DFT results

## Lu₂NH₂ [P3̄m1, no. 164]
r²SCAN results
volume: 11.3 Å³/atom

## Pd₂MgLu [Fm3̄m, no. 225]
PBEsol results
net magnetic moment: 0.00 μB/atom

## Mn₂NaSbSe [P4mm, no. 99]
r²SCAN results
remark: or more
hole mass in the heaviest direction: 50 mₑ

## BaSr4CaO6 [C2/m]
HSE06 results
formation energy: -2.73 eV/atom

## Cd₂BaI₆ [P2/c, no. 13]
r2SCAN+rVV10 results
lowest optical vibration at Γ: -3 cm⁻¹
highest vibration at Γ, with the longitudinal shift: 178 cm⁻¹
least principal static permittivity: 6.79

## TlICl [P2₁/c, no. 14]
r2SCAN+rVV10 results
net magnetic moment: 0.00 μB/atom

## RbGeCl₃ [R3m, no. 160]
r²SCAN results
formation energy: -1.48 eV/atom

## Al₂Bi₂SrO₇ [I4/mmm, no. 139]
r²SCAN results
density: 7.36 g/cm³
cohesive energy: 5.11 eV/atom

## Ba₄BN₃H₂ [P3̄m1, no. 164]
HSE06 results
formation energy: -0.72 eV/atom

## Ba₃O₂CN₂ [P3̄m1, no. 164]
r2SCAN with spin-orbit coupling results
spin splitting at the valence edge in r2SCAN: 0.000 meV
Rashba coefficient of the valence edge in r2SCAN: 0.00 eV Å
spin splitting at the conduction edge in r2SCAN: 0.000 meV
Rashba coefficient of the conduction edge in r2SCAN: 0.00 eV Å
valley splitting of the valence edge in r2SCAN: 0.000 meV

## rock salt-derived NbMg₂N₃ [C2/m, no. 12]
r²SCAN results
calculated Kane energy of the transition across the least direct gap: 0.00 eV

## Sr₂P₂Se₆ [P2₁/c, no. 14]
r2SCAN with independent particles and HSE06's gap, at long wavelengths results
long-wave birefringence by independent particles: 0.084
long-wave refractive index by independent particles: 2.40